Simulation summary

Task: estimate the diffusion Monte Carlo on cohesion (with LDA's fixed nodes) result for antiperovskite Mg3AsN (space group Pm-3m).
Answer: DMC atomization energy per atom 3.32 eV atom⁻¹

Task: estimate the diffusion Monte Carlo on cohesion (with LDA's fixed nodes) result for Cs2Na(CO3)F (space group C2).
Answer: DMC atomization energy per atom 4.48 eV atom⁻¹